Simulation summary

DFT (PBE) run on LiAlS2 (space group R3m) finished: bulk elastic modulus = 39 GPa
DFT (PBE) run on LaYB4C4 (space group P4/m) finished: bulk elastic modulus = 167 GPa
PET-OMat-S (machine-learned potential) run on Sc₄GaN₅ (space group C2/m, #12) finished: bulk elastic modulus = 192 GPa
DFT (PBE) run on Mg₄ZnO₅ (space group Immm, #71) finished: bulk elastic modulus = 155 GPa